We ran DFT-r2SCAN on BaPtGe2 in Cmcm and found that its energy width ΔE of the hyperbolic window is 0.00 eV and its average interband contribution to Im(ε) in the 800–2500 nm range is 23.

When SiAsSe3 in R-3 is calculated with GW (G0W0@r²SCAN), the calculated electronic band gap is 2.0 eV.

We ran DFT-r2SCAN on RaSeO3 in P21/m and found that its V/N is 19 Å^3/atom.

When La3Pt2AuIn3 in P-62m is calculated with DFT-r2SCAN, the reflectivity for light of wavelength 450 nm is 48 %, the reflectivity for light of wavelength 550 nm is 53 %, the reflectivity for light of wavelength 633 nm is 58 % and the reflectivity for light of wavelength 650 nm is 60 %.

We ran r²SCAN+U on MnBO3 in C2/c and found that its electron effective mass mn* (density of states) is 1.0 m_e, its Nc at 300 K is 2.6e+19 cm^-3, its splitting between the lowest CB and the next like-spin CB is 1.10 eV, its absolute energy difference between the majority- and minority-spin conduction band edges is 2.27 eV, its mh* is 1.8 m_e and its hole density-of-states effective mass is 2.1 m_e.

We ran DFT-r2SCAN on Pb2ZnPuO8 in C2/m and found that its average electron effective mass is 2.60 m_e.

When SiH in P-3m1 is calculated with DFT-HSE06, the calculated direct band gap is 2.91 eV and the calculated band gap including spin-orbit coupling is 2.73 eV.

When LaMn2Ir3 in P6/mmm is calculated with DFT-r2SCAN, the per-atom electron population of the occupied La(5d) states is 2.3, the mean energy of the filled lanthanum 5d states measured from the Fermi level is -2.68 eV, the per-atom electron population of the occupied La(4f) states is 0.2, the mean energy of the filled lanthanum 4f states measured from the Fermi level is -1.79 eV, the per-atom electron population of the occupied Mn(3d) states is 5.5 and the mean energy of the filled manganese 3d states measured from the Fermi level is -2.87 eV.

We ran r²SCAN+rVV10 on FrAmCl6 in R-3m and found that its absolute value of the spin moment μS at the Am site (SOC included) is 4.45 μB.

We ran DFT-r2SCAN on cobalt thiogallate (CoGa2S4) in I-42m and found that its in-plane (ab) electron effective mass is 3.7 m_e and its effective electron mass in the c direction is 2.2 m_e.

When La3AlSe2 in Immm is calculated with r²SCAN+rVV10, the mean Bader charge on lanthanum atoms is 1.44 e, the mean Bader charge on aluminum atoms is -1.46 e and the mean Bader charge on selenium atoms is -1.44 e.

We ran r²SCAN+U on CaCrNpO6 in P-31c and found that its electric field gradient Vzz at Ca is -0.80 ×10²¹ V/m², its asymmetry parameter of the electric field gradient at Ca is 0.00, its magnitude of e²qQ/h at the Ca site is 0.787 MHz, its highest pure quadrupole resonance frequency of calcium is 0.169 MHz, its electric field gradient Vzz at Cr is -0.031 ×10²¹ V/m² and its asymmetry parameter of the electric field gradient at Cr is 0.00.

When TiGeO4 in P21/c is calculated with DFT-r2SCAN, the stiffness coefficient c46 is -40.7 GPa.

We ran r²SCAN+U on Mg2MnAsO6 in P1 and found that its mean Bader charge on magnesium atoms is 1.76 e, its mean Bader charge on manganese atoms is 1.84 e, its mean Bader charge on arsenic atoms is 2.84 e and its mean Bader charge on oxygen atoms is -1.37 e.

When Ni4RhGa5 in P4/mmm is calculated with DFT-r2SCAN, the Im ε_inter at ħω = 3 eV is 9.1 and the Im ε_inter at ħω = 5 eV is 9.8.

We ran DFT-r2SCAN on La2MgAg3 in P-3m1 and found that its unscreened Drude plasma energy is 2.74 eV, its minimum unscreened plasma energy over polarizations is 2.43 eV, its lowest plasmon excitation energy is 10.67 eV, its quasi-static Q_LSPR (−ε1/ε2) at 633 nm is 0.52, its absorptance averaged over the solar spectrum in the opaque limit is 39 % and its visible light transmittance of a 10 nm film is 37 %.